Calculated properties

## gas-phase reaction La(NCO)3 → La(NCO)2 + NCO
a collision-limit estimate on ωB97M-V//PBE0-D3(BJ) results
remark: not checked against measurements
log10 of the upper-bound first-order rate constant (s⁻¹) in the high-pressure limit at 200 °C: -38.1
log10 of the upper-bound first-order rate constant (s⁻¹) in the high-pressure limit at 300 °C: -28.2
log10 of the upper-bound first-order rate constant (s⁻¹) in the high-pressure limit at 400 °C: -21.3

## AlN(10-10), with one OH on each top Al and one H on each top N, after adsorbing 4.3 HF per nm², reaction HF(g) → HF(surface, split or whole), 0.93 nm² surface cell
RPBE//r2SCAN+rVV10 results
remark: not checked against measurements; a rebuilt layer, which a real surface needn't reach; the starting surface has a lower form
average reaction energy from zero to this coverage: -1.89 eV
ΔE$_{r}$ averaged over the coverage interval starting at 2.2 nm⁻² and ending at this coverage: -2.07 eV

## 4H-carborundum, interstitial Zn
DD-RSH-CAM results
remark: a lower state may be missing; this method missed its lab check
(0/2+) defect level above the top of the valence band: 2.70 eV
(0/2+) defect level below the bottom of the conduction band: 0.64 eV

## bond cleavage in Mo(OH)Cl$_{4}$* yielding MoOCl$_{4}$* and H* on the Mo/N-terminated (001) facet of β-phase Mo$_{2}$N
harmonic transition-state theory on RPBE//rev-vdW-DF2 results
200 °C forward rate constant, log10(k/s⁻¹): 1.8
300 °C forward rate constant, log10(k/s⁻¹): 3.8
400 °C forward rate constant, log10(k/s⁻¹): 5.2
log10 of the site-normalized backward rate constant in s⁻¹ at unit coverages, 300 °C: -1.0

## isolated cobalt adatom on the (100) surface of copper subjected to 3% tensile biaxial strain
PBEsol results
remark: the same calculation in r2SCAN+rVV10 missed its lab check on metal adatoms
adatom adsorption energy E$_{ads}$ (gas-phase atom as zero, negative if bound): -3.783 eV

## Ga2O3 in C2/m, β-gallia-type structure, axes b < c < a, β = 104°, in tension along [10-1], other stresses relaxed
RPBE results
remark: the same calculation in r2SCAN missed its lab check; in r2SCAN an instability sets in before the peak
ideal strength in tension (first peak of the true stress vs. strain curve): 9.28 GPa

## amorphous SiO$_{2}$ terminated with free OH groups at 1.4 per nm², etch step (*O)3Si(OH) + HF(g) + HF(g) → (*O)2SiF(OH) + *OH + HF(g) (HF breaking the Si-O back bond, with a second HF as the proton's relay), initial coordination shell of the reacting Si: 4 O at 1.62, 1.63, 1.65 and 1.66 Å, scissile bond 1.66 Å, supercell area 1.45 nm²
rev-vdW-DF2//r2SCAN+rVV10 results
remark: not checked against measurements; one patch of a glass that a learned potential made; one site of one small amorphous model; the surface is metastable, as it has a lower form
relative energy of the separated products (separated reactants = 0): -1.74 eV
ΔE$_{rxn}$ from isolated reactants to adsorbed products (before desorption): -2.21 eV
E$_{des}$ of the gaseous product: 0.46 eV

## the aqueous cleavage of the Si-C bond of Si(CH2SiH3)2(OH)-CH2SiH3 (a cluster model of SiC or SiCO) by F⁻, 3 further explicit waters, etchant at 1 mol/L, associative path
r2SCAN-D4/SMD//B3LYP-D4 results
remark: this method missed its lab check; the change with temperature is unreliable
log₁₀(k$_{TST}$/s⁻¹) per bond (80 °C, [etchant] = 1 M): -9.3

## free-standing 1T-PtSe$_{2}$ monolayer with O at the Se site
r2SCAN+rVV10 results
remark: a lower bound, as the guest's own compounds aren't counted; not checked against measurements
E$_{form}$ of the neutral defect, Pt-rich, O reference: O$_{2}$ gas: -0.19 eV
E$_{form}$ of the neutral defect, Se-rich, O reference: O$_{2}$ gas: 0.34 eV

## breakdown of Ru(PF$_{2}$)(PF$_{3}$)$_{2}$ already adsorbed on ruthenium (0001) into Ru(PF$_{3}$)$_{2}$* and PF$_{2}$*
RPBE//rev-vdW-DF2 results
remark: this method puts whole depositions too far uphill
reaction energy with each species adsorbed separately: 0.45 eV

## carbon substituting for silicon with added hydrogen close to the interface of SiO$_{2}$ with the (0001) and (000-1) faces of 4H-SiC, at a depth of 0.8 Å in 4H-SiC, measured from interface 1 between its Si face (0001) and SiO$_{2}$
HSE06 results
remark: one site in one model; the passivant doesn't stay bonded at the defect; its depth differs with its charge
M$_{tot}$ (spin) for charge state +2: 1 Bohr magnetons
largest Hirshfeld-projected spin on any one atom, an C atom, charge state +2: 0.59 Bohr magnetons

## isolated neutral O–Re atom pair, lowest electronic state found, relative to the separated-atom limit
scalar-relativistic MP2 results
remark: not checked against measurements
interatomic potential at 0.6 Å: 475.7 eV
interatomic potential at 0.7 Å: 260.3 eV

## In-doped SiGe (F-43m, 8.7×10²⁰ cm⁻³, 3.7% of Si sites substituted), chemically ordered alloy, periodic neutral impurities, r2SCAN lattice of the undoped host, spin-orbit coupling neglected
LAK on r2SCAN geometries results
remark: not checked against measurements
rigid-band E$_{V}$ − E$_{F}$ of the undoped host at the same hole density: 0.321 eV
DOS at the Fermi level in the rigid-band approximation (undoped host, same hole density): 4.4e+21 per eV per cm³

## wurtzite AlN with Li on 8.33% of the cation sites and Si on 16.7% of the cation sites, stress-free, one quasi-random Al36Si8Li4N48 cell, single domain
LDA results
remark: not checked against measurements
elastic modulus C11: 371 GPa
elastic modulus C12: 130 GPa
elastic modulus C13: 103 GPa
elastic modulus C33: 356 GPa
elastic modulus C44: 110 GPa

## amorphous InGaZnO4 of low density (4.75 g/cm³), Ga atom (neighbours O at 1.81, 1.82 and 1.87 Å; nearest metal In at 2.81 Å; 1.85 Å from the defect) with the most spin in its sphere at an O vacancy (charge +1; the missing O was bonded to 2 In and 1 Ga; nearest metals Ga at 1.8 Å, In at 2.1 Å, Zn at 3.3 Å, In at 3.5 Å and In at 3.7 Å)
HSE06 on r2SCAN geometries results
remark: not checked against measurements; a learned potential made the glass; this method's Ga and In couplings were 30 to 70% too small in two measured radicals; the isotropic part lacks core polarization; this form is never the stable one in HSE06
Fermi contact term of the ⁶⁹Ga nucleus: 1015 MHz
⁶⁹Ga principal hyperfine coupling (smallest in magnitude): 958 MHz
intermediate-magnitude principal value of the ⁶⁹Ga hyperfine tensor: 960 MHz
⁶⁹Ga hyperfine coupling A$_{zz}$ (largest-magnitude principal value): 1125 MHz

## orthorhombic zirconium ruthenium phosphide, r²SCAN meta-GGA geometry, axes labelled c, a, b from longest to shortest
PBEsol + Boltzmann transport with a constant mean free path results
remark: not checked against measurements
orbital magnetoresistance with the field perpendicular to the current (three-axis average, field × mean free path = 100 T nm): 0.90 %
orbital magnetoresistance with the field perpendicular to the current (three-axis average, field × mean free path = 1000 T nm): 32 %
ordinary (orbital) longitudinal magnetoresistance averaged over three axes at a field–mean-free-path product of 100 T nm: 0.57 %
ordinary (orbital) longitudinal magnetoresistance averaged over three axes at a field–mean-free-path product of 1000 T nm: 19 %

## wet chemical oxidation of the Si-Si bond of Si(OH)$_{3}$-SiH$_{3}$ (Si cluster model) with aqueous H$_{2}$O$_{2}$, stepwise oxidative pathway, 1 M etchant, 4 added explicit waters
ωB97M-V/SMD//B3LYP-D4 results
remark: this method missed its lab check
ΔG of the reactant complex vs. separated reactants (25 °C): 14.9 kJ mol⁻¹
relative Gibbs energy of the intermediate adduct (25 °C, separated reactants taken as zero): 70.5 kJ mol⁻¹
ΔG‡ of TS2 measured from the separated reactants at 25 °C (Si–O formation with Si–Si and O–O scission and 2 H transfers): 95.8 kJ mol⁻¹
ΔG$_{PC}$ relative to isolated reactants (T = 25 °C): -540.3 kJ mol⁻¹

## R-stacked bilayer MoSe$_{2}$ sliding from the AbA BcB to the AbA CaC configuration, biaxial strain ε = -1%, site order: bottom to top, uppercase = anion
r2SCAN+rVV10 results
remark: not checked against measurements
fixed lattice constant (a = (1 + ε)a$_{monolayer}$ at the applied strain ε): 3.269 Å
electrostatic potential step change (top − bottom, in vacuum): 91.1 mV
half the magnitude of the change in 2D out-of-plane polarization on switching: 0.403 pC/m
interlayer binding energy: 21.40 meV/Å²
sliding barrier ΔE: 14.29 meV per unit cell
E$_{barrier}$/A for interlayer sliding: 1.544 meV/Å²

## clean Al(100) surface after uptake of 3.1 F atoms/nm², removal of one surface atom as AlF3(g), 1.27 nm² surface cell
RPBE//r2SCAN+rVV10 results
remark: not checked against measurements; a rebuilt layer, which a real surface needn't reach; an upper bound
ΔE$_{removal}$ at the most favorable site found, with any ligands drawn from the surface: 1.31 eV

## single B-for-Nb substitution 1.2 Å under the terminating Si plane of NbSi$_{2}$(10-12), B shifts off the site during geometry optimization
r2SCAN+rVV10 on rescaled rev-vdW-DF2 geometries results
remark: the same calculation in rev-vdW-DF2 missed its lab check on pure metals; metastable, as the impurity lies lower away from the site
energy change on replacing one niobium atom with boron drawn from gaseous BH$_{3}$ less 3/2 H$_{2}$, the removed atom going to solid niobium: 2.54 eV

## Ta(NH$_{3}$)F$_{5}$(ads) → TaF$_{5}$(ads) + NH$_{3}$(ads) on ε-TaN(10-11) (N termination)
optB88-vdW//rev-vdW-DF2 results
remark: this method puts whole depositions too far uphill
reaction energy with each species adsorbed separately: -0.49 eV

## isolated slab of 6 cation layers cleaved from bulk rutile TiO$_{2}$ (P42/mnm) along the (100) plane, 2×2 surface unit cell, area 54 Å², H$_{2}$O adsorbed on both sides, 3 on each
r2SCAN+rVV10 results
remark: not checked against measurements; sensitive to the arrangement of H; the k-mesh can miss a band edge
ionization energy averaged over both surfaces: 6.69 eV
EA (average of both surfaces): 4.17 eV
calculated band-gap energy (counting any surface states): 2.52 eV

## SiCl$_{4}$/wz-ZnO(10-10) (clean), intact molecule, surface coverage 0.75 nm^-2
r2SCAN+rVV10 results
remark: at best metastable, as a reacted form is lower in r2SCAN+rVV10
Bader net charge on the adsorbed molecule or its fragments: 0.06 e
vacuum level shift ΔE$_{vac}$ due to adsorption: -0.53 eV

## amorphous phase of Si$_{2}$N$_{2}$O, reaction Si-O + NH3 → Si-NH2 + H-O of one molecule with one Si-O bond, one representative site, d(Si–O) = 1.64 Å, ∠Si–O–Si = 114°, attacked Si bound to 1 O + 3 N, leaving O to 2 Si
rev-vdW-DF2 on r2SCAN+rVV10 geometries results
remark: the same calculation in r2SCAN+rVV10 missed its lab check on reaction energies; a learned potential made the glass; other bonds change too; the attacked bond doesn't fully break
E(product) − E(empty glass) − E(free molecule): 1.41 eV

## decomposition of CH$_{3}$CCH* to CH$_{3}$CC* and H* on the Sc/Si-terminated (010) surface of ScSi indexed with c < a < b
r2SCAN+rVV10//rev-vdW-DF2 results
remark: the same calculation in rev-vdW-DF2 missed its lab check
activation energy from the adsorbed reactant: 0.85 eV
transition-state level on the energy profile, with the gas-phase reactant as zero: -1.05 eV

## bare W(100) slab, one impact of a neutral 8 eV He atom, incidence: normal, impact parameters: 1.45 Å and 1.70 Å (two first-layer W atoms), slab temperature: 0 K, depth origin: topmost host atom, positive downward
r2SCAN molecular dynamics results
remark: one trajectory, not a mean
ΔE$_{pot}$ at 0.7 fs: 0.06 eV
ΔE$_{pot}$ at 4 fs: 0.22 eV
ΔE$_{pot}$ at 7.4 fs: 0.63 eV
ΔE$_{pot}$ at 10.9 fs: 1.61 eV
ΔE$_{pot}$ at 14.9 fs: 4.08 eV
ΔE$_{pot}$ at 20.4 fs: 5.88 eV

## zinc-blende gallium monophosphide in F-43m, No. 216, Si incorporated on the Ga sublattice neighboring the P vacancy, global-minimum configuration found for each charge state
HSE06 results
remark: the pair may not be bound; not checked against measurements
(+2/0) charge transition level above the VBM at -1.5% hydrostatic volume change: 0.794 eV
(+2/0) charge transition level above the VBM at +1.5% hydrostatic volume change: 0.933 eV
(+2/0) transition level above the valence band maximum under +2% biaxial (001) in-plane strain, for the lowest-energy orientation: 0.788 eV
thermodynamic transition level (+2/0) relative to the valence band maximum, uniaxial stress along [110] giving -1% strain, energetically preferred orientation: 0.717 eV
thermodynamic transition level (+2/0) relative to the valence band maximum, uniaxial stress along [110] giving +1% strain, energetically preferred orientation: 0.830 eV

## the reaction CH3CH2CH3* → CH3CHCH3* + H* on Al-terminated γ-TiAl(110)
RPBE//rev-vdW-DF2 results
remark: not checked against measurements
reaction energy with each species adsorbed separately: 0.51 eV

## Si(100)-p(2×2) (clean, buckled dimers), O atom (bonded to C, and to Si of the surface) of intact adsorbed HCOOH, adsorbed at a surface density of 0.85 × 10¹⁴ per cm²
r2SCAN ΔSCF on r2SCAN+rVV10 geometries results
remark: at best metastable, as a reacted form is lower
O 1s XPS peak position on a binding-energy scale zeroed at the adsorbate-free surface's vacuum level and calibrated with one measured line: 535.95 eV

## free-standing Hf$_{0.5}$Zr$_{0.5}$O$_{2}$ slab (parent phase: monoclinic P21/c, orientation: (100), cation layers: 6), layered Hf/Zr ordering, 1 adsorbed HF per face, 27 Å² surface cell
PBEsol on r2SCAN+rVV10 geometries results
remark: not checked against measurements; sensitive to the arrangement of H
absolute vacuum-level difference between the two surfaces: 0.00 eV

## gas-phase dissociative ionization e⁻ + Mo(O)MeCl → MoOCl⁺ + CH3 + 2 e⁻
PBE0-D3(BJ)//ωB97X-D3(BJ) results
remark: not checked against measurements
0 K thermochemical limit for the reaction: 11.09 eV

## NbIrSi in Pnma, No. 62, r²SCAN meta-GGA geometry, axes labelled c, a, b from longest to shortest
r2SCAN results
areal ballistic conductance for transport normal to the (001) plane: 0.138 ×10¹⁵ S/m²
areal ballistic conductance for transport normal to the (100) plane: 0.156 ×10¹⁵ S/m²
areal ballistic conductance for transport normal to the (010) plane: 0.183 ×10¹⁵ S/m²
areal ballistic conductance for transport normal to the (110) plane: 0.176 ×10¹⁵ S/m²
areal ballistic conductance for transport normal to the (101) plane: 0.147 ×10¹⁵ S/m²
areal ballistic conductance for transport normal to the (011) plane: 0.178 ×10¹⁵ S/m²